Computed values

| Formula | Case | Theory | Remark | log10 of the reverse reaction rate per site in s⁻¹ at unit coverages and 300 °C | Decadic logarithm of the reactive sticking coefficient at 300 °C in the absence of blocking by the layer |
|---|---|---|---|---|---|
| reaction SiH2Cl2* → SiHCl2* + H* on Ni/Si-terminated NiSi(111) precovered with 1.9 (Cp) per nm² | 1.54 nm² cell | harmonic transition-state theory on RPBE//rev-vdW-DF2 | getting through the layer probably has a higher barrier; no saddle, as the path falls straight to the products | 0.5 | -6.7 |